First-principles data

Within DFT (PBEsol), perovskite SrTiO3:Hf (4 Hf_Ti per 8 f.u.) (disorder modeled by one SQS, zero external stress, Cc space group, a ≤ b ≤ c in pseudocubic notation) (remark: not checked against measurements; the cell is polar, so this may be a frozen ferroelectric's response; omits the quantum motion that keeps real SrTiO3 non-polar; includes local shifts around the defects) is found to have an ionic contribution to the polarization based on formal charges of 11.9 μC cm⁻².
the reaction Al(iPr-amd)Cl2* → AlCl2* + iPr-amd* on Al/Co-terminated CoAl(110) (iPr-amd: N,N'-diisopropylacetamidinate) was studied in optB88-vdW//rev-vdW-DF2 (remark: this method puts whole depositions too far uphill; the program warned about an electronic state), where its reaction energy at infinite separation of the adsorbed species equals -0.02 eV.
Within r2SCAN-D4//ωB97X-D3(BJ), the gas-phase ion-pair formation e⁻ + Mo(NtBu)2(OH) → Mo(NtBu)(OH)⁻ + NtBu⁺ (rearranged) + e⁻ (remark: not checked against measurements) is found to have an Eth (thermochemical, 0 K) of 9.77 eV.
The ligand transfer Cl* + CF3COOH → CF3COO* + HCl, which hands CF3COO to a top Ni atom (originally bonded to 5 Cl) on NiCl2 (10-14) surface (lateral cell area of 1.44 nm²) was studied in HSE06-D3(BJ)//r2SCAN+rVV10 (remark: not checked against measurements), where its adsorption energy before reaction (negative if bound) equals -0.86 eV, its reaction energy from the separated reactants to the separated products equals 0.59 eV, its reaction energy before product desorption, relative to the separated reactants equals 0.16 eV, its desorption energy of the volatile product equals 0.43 eV and its reaction energy from the separated reactants to the separated products, in the surface's lowest form found equals 0.48 eV.
Within PBE0-D3(BJ)/SMD//B3LYP-D4 with 12 explicit outer waters, the equilibrium [CoF3(H2O)3](aq) + F⁻(aq) ⇌ [CoF4(H2O)2]⁻(aq) + H2O (remark: the same calculation in ωB97M-V/SMD missed its lab check; the method's mean absolute error on like measurements is 2.2 log units) is found to have a binding constant expressed as log10 K at 25 °C of -2.5.
Within PBE0-D3(BJ)//ωB97X-D3(BJ), gaseous Ir(CO)(NH3)⁺ (triplet, cation of: ammine(carbonyl)iridium) (remark: the singlet is spin-contaminated, so the true gap is probably about twice this) is found to have an E(singlet) − E(triplet) of 0.24 eV.
An O atom (bonded to 1 In, 1 Ga and 1 Zn at 1.89 to 2.07 Å) in amorphous InGaZnO4 (cooled at 3 K/ps) (defect-free, quenched sample 5) was studied in HSE06 on r2SCAN geometries (remark: such values missed their lab check; a learned potential made the glass), where its NQCC C_Q for ¹⁷O equals 4.76 MHz.
silicon substituted for aluminum at the symmetrical Σ11 (113)[1-10] tilt boundary in Al3Sc with the L1_2 structure (one Al atom replaced by solute per 1.11 nm² of GB, 2.5 Å from the boundary plane) was studied in r2SCAN meta-GGA (remark: not checked against measurements), where its solute binding energy relative to a substitutional site in bulk Al3Sc, negative if bound equals -0.16 eV.
An O atom (bonded to 3 Ga; 3.72 Å from the defect) at an O vacancy (charge 0; the missing O was bonded to 1 In and 2 Ga; nearest metals Ga at 1.5 Å, Ga at 1.6 Å, In at 2.7 Å, Zn at 3.3 Å and In at 3.5 Å) in amorphous In-Ga-Zn-O (In:Ga:Zn = 1:3:2) was studied in r2SCAN meta-GGA (remark: such values missed their lab check; a learned potential made the glass), where its NQCC C_Q for ¹⁷O equals 5.16 MHz and its EFG tensor asymmetry equals 0.14.
(cyclopentadienyl)tris(dimethylamido)hafnium adsorbed on a full inhibitor layer of methanesulfonic acid (bound by MeSO3H → CH3SO3* + ½ H2; 5.7 per nm²), less one molecule per cell, on bare (0001) face of ruthenium (1.57 nm² slab cell, gas phase at 10 Pa) was studied in transition-state theory on optB88-vdW//r2SCAN+rVV10 (remark: not checked against measurements; with estimated vibrations), where its log10 of the equilibrium fractional coverage of the molecular (non-dissociated) precursor state at 250 °C, ignoring its reactions equals -7.7.
The reaction Mo(CO)6 → MoC6O6(NH2)* (in which the surface's Si-N bond parts, with what it took from the surface in brackets) at a full inhibitor layer of benzotriazole (bound by benzotriazole + NH2* → C6H4N3* + NH3; 3.4 per nm²), less one molecule per cell, on amorphous Si3N4 with 4.3 NH2 and 4.3 NH per nm² (1.16 nm² cell) was studied in optB88-vdW//r2SCAN+rVV10 (remark: not checked against measurements; from a constrained structure, not a true saddle; its edge-sharing tetrahedra may be unusually reactive; one patch of a glass that a learned potential made; the slab has a lower form), where its ETS relative to the separated reactants equals 2.81 eV, its ΔE‡ (from the adsorbed state) equals 3.70 eV and its shift of the transition-state energy by the inhibitor, inhibited less uninhibited surface, each at its best site equals 1.91 eV.
Within HSE06-D3(BJ)//r2SCAN+rVV10 with a ωB97M-V cluster correction, the reaction Si-H* + AlCl3 → Si-AlCl2* + HCl (ligand exchange on a hydrogen-ended surface) on Si(111) slab whose topmost Si atoms each carry one H (periodic cell with a 1.15 nm² cross section) (remark: not checked against measurements) is found to have a transition-state energy above the adsorbed reactants of 1.80 eV, a TS energy relative to isolated reactants of 1.08 eV, a backward activation energy from the adsorbed product complex of 0.65 eV and an overall energy barrier including desorption (largest rise from any state to a subsequent one) of 1.80 eV.
Within rev-vdW-DF2//r2SCAN+rVV10, the ligand transfer O* + NbF5 → O-NbF4* + F*, which hands F to a top Ga atom (originally bonded to 3 O) on adsorbate-free β-Ga2O3(010) (lateral cell area of 1.37 nm²) (remark: not checked against measurements; a ligand has nearly transferred in the adsorbed state; the surface is metastable, as it has a lower form) is found to have an adsorption energy before reaction (negative if bound) of -2.87 eV.
Within r2SCAN meta-GGA, H interstitial in amorphous In-Zn-O (In:Zn = 1:5) (remark: a learned potential made the glass; not checked against measurements; the RPA puts such levels lower in energy; some of its traps are shallow in r2SCAN, and may ionise in a larger cell) is found to have a sample-to-sample standard deviation of the ε(+1/-1) charge transition level, each charge state at its most stable site of 0.22 eV.
Within r2SCAN+rVV10 on rev-vdW-DF2 geometries, an ordered monolayer of the carboxylic acid C9H18O2 (R-COOH → RCOO* + H*, R = octyl, H* on a surface anion) on bare monoclinic HfO2(-111) (remark: not checked against measurements; a small difference, which magnifies errors) is found to have a ΔE per added molecule (2.29 → 4.58 molecules/nm², ΔE < 0 favorable) of -2.2 eV.
W vacancy hopping in W (path: a nearest-neighbour hop) was studied in r2SCAN meta-GGA (remark: a loosely converged saddle; the same calculation in PBEsol missed its lab check), where its ΔVm (> 0 if the migration barrier rises under compression) equals 0.8 Å³, its rate of change of the diffusion barrier with equibiaxial tensile strain in the (110) plane, lowest value over orientations equals -74 meV/%, its dE_m/dε for in-plane biaxial strain, (110) plane (ε > 0 in tension, max. over orientations) equals 38 meV/% and its strain coefficient of the migration energy under uniaxial tension along [100] equals -7 meV/%.